Crystal, Case, Method, Remark, ⟨τph-def⁻¹⟩ at 2 THz [ns⁻¹], ⟨τph-def⁻¹⟩ at 3 THz [ns⁻¹], ⟨τph-def⁻¹⟩ at 4 THz [ns⁻¹], ⟨τph-def⁻¹⟩ at 6 THz [ns⁻¹], ⟨τph-def⁻¹⟩ at 8 THz [ns⁻¹], ⟨τph-def⁻¹⟩ at 12 THz [ns⁻¹]
β-SiC, "zirconium on the silicon site (Zr_{Si}), neutral, 1e20 defects/cm³", HSE06 (partly with r2SCAN force constants) + T-matrix and Boltzmann transport, "the same calculation in r2SCAN missed its lab check; from a small supercell, whose images affect the defect strongly", 0.88, 9.2, 150, 160, 99, 62